Simulation summary

CrFeCo2 [I-4m2] was studied in DFT (PBEsol) (remark: doubtful), where its bulk modulus equals 206 GPa.